First-principles data

Crystal  System  Theory  Result
the gas-phase ligand exchange HfI4 + GeH4 → HfHI3 + GeH3I  -  ωB97X-D3(BJ)  Hf-I distance (reacting bond in the first reactant) 2.64 Å; Hf-I Mayer bond order (reacting bond in the first reactant) 1.26; Hirshfeld charge on the Hf in the first reactant 0.39 e; Ge-H distance (reacting bond in the second reactant) 1.53 Å; Ge-H Mayer bond order (reacting bond in the second reactant) 0.96; Hirshfeld charge on the Ge in the second reactant 0.24 e
prereaction complex for the ligand exchange HfH₂I₂(g) + SiH₄(g) → HfH₃I(g) + SiH₃I(g)  spin multiplicity 1  ωB97X-D3(BJ)  Hf-I distance (bond that the reaction breaks) 2.66 Å; Hf-I Mayer bond order (bond that the reaction breaks) 1.16; Si-H distance (bond that the reaction breaks) 1.50 Å; Si-H Mayer bond order (bond that the reaction breaks) 0.76; Hf-H distance (bond that the reaction forms) 2.22 Å; Hf-H Mayer bond order (bond that the reaction forms) 0.16